Computed values

When La<sub>3</sub>Mg<sub>2</sub>O<sub>9</sub>Sb (space group No. 14) is calculated with DFT-r2SCAN, the electrons per atom (filled shells, Sb 5p) is 1.0, the band centre from the valence band top (filled shells, Sb 5p) is -4.69 eV, the electrons per atom (filled shells, O 2p) is 5.0 and the band centre from the valence band top (filled shells, O 2p) is -1.92 eV.
We ran DFT-r2SCAN on CuO<sub>5</sub>Ti<sub>2</sub> (space group No. 15) and found that its hole mass (along b) is 2.3 m_e, its hole mass (at 4° from the normal to the bc plane) is 3.4 m_e and its hole mass (at 4° from c) is 9.8 m_e.
When F<sub>6</sub>FeSn<sub>2</sub> (space group No. 14) is calculated with r2SCAN+U shifted to the HSE06 gap, the refractive index at 589 nm (along b) is 1.66, the refractive index at 589 nm (at 23° from c) is 1.67 and the refractive index at 589 nm (at 11° from a) is 1.68.
When CuNi<sub>4</sub>Sb<sub>3</sub>Y<sub>2</sub> (space group No. 115) is calculated with DFT-r2SCAN, the states at the Fermi level per eV per atom of its element (Y 4d) is 0.69, the states at the Fermi level per eV per atom of its element (Ni 3d) is 0.53, the states at the Fermi level per eV per atom of its element (Cu 3d) is 0.13, the states at the Fermi level per eV per atom of its element (Sb 5s) is 0.018 and the states at the Fermi level per eV per atom of its element (Sb 5p) is 0.27.
We ran DFT-r2SCAN on BiO<sub>3</sub>Sr (space group No. 167) and found that its states at Fermi level with spin-orbit coupling is 0.19 per eV per atom.
When Ga<sub>3</sub>RhSc<sub>3</sub>Si<sub>2</sub> (space group No. 189) is calculated with DFT-r2SCAN, the bulk modulus is 117 GPa.
When Ca<sub>5</sub>MgNi<sub>4</sub> (space group No. 12) is calculated with DFT-r2SCAN, the elastic constant (C11) is 39.3 GPa, the elastic constant (C12) is 21.0 GPa, the elastic constant (C13) is 25.8 GPa, the elastic constant (C22) is 68.6 GPa, the elastic constant (C23) is 17.2 GPa and the elastic constant (C33) is 50.9 GPa.
When Ru<sub>6</sub>SbTi<sub>5</sub> (space group No. 71) is calculated with DFT-r2SCAN, the interband ε2 (3 eV) is 28 and the interband ε2 (5 eV) is 14.
When BeF<sub>5</sub>In (space group No. 15) is calculated with DFT-r2SCAN, the electron density of states mass is 0.67 m_e, the effective density of conduction states at 300 K is 1.4e+19 per cm³, the distance to the next conduction band is 2.60 eV, the hole mass is 4.6 m_e, the hole density of states mass is 4.9 m_e and the effective density of valence states at 300 K is 2.7e+20 per cm³.
We ran DFT-r2SCAN on B<sub>2</sub>Hf<sub>2</sub>Ir (space group No. 127) and found that its states at the Fermi level is 0.34 per eV per atom.
We ran DFT-r2SCAN on HfAlSi (space group Cmcm) and found that its plasma frequency is 4.99 eV, its rms Fermi velocity is 6.38 ×10⁵ m/s, its resistivity times mean free path is 13.5 ×10⁻¹⁶ Ω m², its lowest plasma frequency is 4.19 eV, its highest plasma frequency is 5.60 eV and its resistivity times mean free path along best axis is 10.4 ×10⁻¹⁶ Ω m².
We ran DFT-r2SCAN on SrZnOTe (space group P63mc) and found that its bulk over shear modulus is 1.91, its longitudinal sound speed is 4.09 km/s, its transverse sound speed is 2.27 km/s, its mean sound speed is 2.53 km/s, its Debye temperature is 263 K and its minimum lattice thermal conductivity is 0.59 W/(m K).
When InSiTe<sub>3</sub> (space group No. 162) is calculated with r2SCAN with spin–orbit coupling, the valence spin splitting is 0.00 meV, the valence spin splitting coefficient α is 0.00 eV Å, the conduction spin splitting is 0.00 meV and the conduction spin splitting coefficient α is 0.00 eV Å.
We ran DFT-r2SCAN on IrSnV<sub>6</sub> (space group No. 200) and found that its unscreened plasma energy of free electrons is 2.80 eV, its lowest plasmon is 19.29 eV, its plasmonic quality −ε1/ε2 at 633 nm is 0.06, its sunlight absorbed by an opaque piece is 35 %, its daylight through a 10 nm film is 13 % and its mean interband ε2 from 800 to 2500 nm is 58.
When AlCu<sub>2</sub>GaS<sub>4</sub> (space group No. 82) is calculated with r2SCAN with spin–orbit coupling, the valence spin splitting is 0.00 meV and the conduction spin splitting is 0.00 meV.
When La<sub>3</sub>Mg<sub>4</sub>Ni<sub>4</sub> (space group No. 71) is calculated with DFT-r2SCAN, the field gradient Vzz (Mg) is 0.83 ×10²¹ V/m², the field gradient's asymmetry (Mg) is 0.84, the quadrupole coupling size (Mg) is 3.99 MHz and the highest NQR line (Mg) is 1.08 MHz.